Computed values

Sc2ZnAl3 in Pmm2, Li substituting for Zn, 25% Li; DFT-PBEsol; mean density of states in a window of roughly ±0.4 eV centred on E_F 0.553 states/eV per atom
ordered Cd0.2Hg0.8S0.4Se0.6 in No. 44; DFT-PBEsol; bulk modulus K 55 GPa
BiLa3O in No. 166, F replacing O, 1 in 7; DFT-PBEsol; mean density of states in a window of roughly ±0.4 eV centred on E_F 1.063 states/eV per atom
ordered Hf0.375Zr0.625N in No. 166, C replacing N (next to 3 Hf and 3 Zr), 1 in 16; DFT-PBEsol; mean density of states in a window of roughly ±0.4 eV centred on E_F 0.301 states/eV per atom
SnSb2Te4 in R-3m; AK13; calculated width of the largest electronic gap close to E_F 0.481 eV; calculated energy separation between the highest filled and lowest empty states 0.481 eV
CaCoGe2Ni in No. 119, (100) facet, 5.9 Å film; optB88-vdW; mean density of states in a window of roughly ±0.2 eV centred on E_F 0.689 states/eV per atom; spin polarization near E_F -9.38 %; max. atomic spin moment m_s 0.450 μB
Cl2Co2O4Sr3, film, in (101) orientation,, about 8 Å thick, with Mn for the outermost Co; GAM; magnetic moment 0.63 μB per atom
In14Ni3Pd3 in No. 160, Tl replacing In (next to 4 In and 3 Ni), 1 in 28; r2SCAN+SOC; mean density of states in a window of roughly ±0.4 eV centred on E_F 0.258 states/eV per atom
AlGaInN3 in No. 9, Cd replacing In, 1 in 6; r2SCAN+D4; substitution energy 2.53 eV
Ge8S3Te5 in Pm, neutral Ge-on-S antisite (site 1 of 3), 32-atom cell, from the pure elements; PET-MAD-S 1.6 (machine-learned potential); defect formation energy 1.57 eV
F6GeLiRb in No. 149, (11-20) facet, 7.8 Å film; DFT (LDA); specific surface energy 0.85 J/m²
GeNi6Pt in No. 187, neutral Pt antisite on the Ni site (site 1 of 2), 24-atom cell; DFT-PBEsol; average outward relaxation of the first-neighbor shell around the defect 0.046 angstrom; maximum host-atom displacement Δr_max 0.070 angstrom